Simulation summary

| Formula | Space group | System | Method | Remark | Result | expt. |
|---|---|---|---|---|---|---|
| CrCu2GaO4 | C2/m | Co(Cu) defect, sublattice concentration 1/8 | PBEsol | - | ΔE_sub 1.1 eV | - |
| GeNiTa | Pnma | - | SevenNet-0 (machine-learned potential) | - | volume 14 Å3/atom | - |
| Ga7Te10 | R32 | Fe(Te) defect (site 1 of 5), sublattice concentration 1/20 | HSE06 | doubtful: it includes the strain energy of another functional's geometry | ΔE_sub 3.7 eV | - |
| gamma-tungstia | - | - | r2SCANh | - | theoretical largest energy gap near the Fermi level 2.807 eV; theoretical energy gap between occupied and unoccupied states 2.807 eV | band gap 2.79 eV (monoclinic I (γ-WO3), powder, sheet-like crystals, mainly {002} facets) |
| Ti4Ru5Al | P4/mmm | Hf substituting for Ti (14-fold site), 5% Hf | HSE12s | - | DOS near EF (about ±0.4 eV) 0.192 states/eV per atom | - |
| (010) AlAu surface | Pnma | 5.3 Å thick layer | HSE06 | - | vacuum work function 4.2 eV | - |
| (100) MgSc2Sn2 surface | P4/mbm | 11.1 Å thick layer | v2-sregTM | - | DOS near EF (about ±0.2 eV) 0.624 states/eV per atom | - |
| In2NP | P3m1 | As(N) defect (site 1 of 3), sublattice concentration 1/9 | PBEsol | - | theoretical energy gap between occupied and unoccupied states 0.000 eV | - |
| KO8S2V | C2/m | neutral Vac(O) defect (site 3 of 3), supercell of 36 atoms | HSE06 | - | theoretical energy gap between occupied and unoccupied states 2.920 eV; net spin magnetization integrated over the cell 6 Bohr magnetons; maximum local spin moment 1.873 Bohr magnetons | - |
| Au5InSn6 | P-3m1 | - | PBEsol | - | unit cell dimension a 4.273 angstrom; c lattice constant 18.11 angstrom | - |
| Bi2Sb2Sc2Te9 | - | neutral V(Te) defect (site 3 of 9) in a sheet, supercell of 30 atoms | HSEsol | doubtful | E_vac − E_VBM 5.1 eV | - |
| AgB2Ba2O6 | C2/m | Ge(B) defect, sublattice concentration 1/6 | PBEsol | doubtful: the average over energy may be far from the value at the Fermi level itself, and can even change the other way | DOS near EF (about ±0.4 eV) 0.127 states/eV per atom | - |
| BeS4Zn3 | P-43m | Ga(Zn) defect, sublattice concentration 1/12 | PET-OMat-S (machine-learned potential) | - | ΔE_sub 1.1 eV | - |
| selenium monosulfide | P212121 | As(S) defect (site 2 of 2), sublattice concentration 1/16 | TM | - | net spin magnetization integrated over the cell 0.999 Bohr magnetons; maximum local spin moment 0.255 Bohr magnetons | - |
| (100) AgAu4Pd4 surface | I4/mmm | 16.9 Å thick layer | HSE06 | - | vacuum work function 5.0 eV | - |
| A15 Cr3Pt | Pm-3n | Sn(Pt) defect, sublattice concentration 1/8 | r2SCAN | - | DOS near EF (about ±0.4 eV) 1.199 states/eV per atom | - |
| FeTa3 | Pm-3n | - | r2SCAN | - | unit cell dimension a 5.048 angstrom; mass density 15.46 g/cm^3; average nearest-neighbour interatomic distance 2.598 angstrom; mean separation ⟨d⟩ between tantalum and its 14 closest neighbors 2.933 angstrom | - |
| CuMg2Y2 | Ibam | - | PBEsol | - | softest optical mode frequency at q = 0 (negative if unstable) 65.69 cm⁻¹ | - |
| YbCuBi | P63mc | (10-10) surface, 15.9 Å film | r2SCAN | - | average nearest-neighbour interatomic distance 2.785 angstrom; film thickness measured between the outermost atomic centers 14.89 angstrom; minimum distance between any two atoms 2.637 angstrom | - |
| Ag5Pt3 | P4/mmm | neutral V(Ag) defect (site 1 of 3), 32-atom supercell, Pt-rich conditions | TM | doubtful: it includes the strain energy of another functional's geometry | E_form 1.2 eV | - |
| WSSe | Pnma | - | SevenNet-0 (machine-learned potential) | doubtful: it includes the strain energy of another functional's geometry | E_f -0.7 eV per atom | - |
| CuBC4N4 | P-43m | Ni substituting for C, 1 in 16 | r2SCAN | - | net spin magnetization integrated over the cell 2 Bohr magnetons; maximum local spin moment 0.778 Bohr magnetons | - |
| In5Ga3P5Sb3 | P1 | Cd substituting for Ga (site 2 of 3), 1 in 6 | r2SCAN+D3(BJ) | doubtful | ΔE_sub 1.0 eV | - |
| Cr3V | Cmcm | - | MS-B86bl | - | DOS near EF (about ±0.4 eV) 0.607 states/eV per atom | - |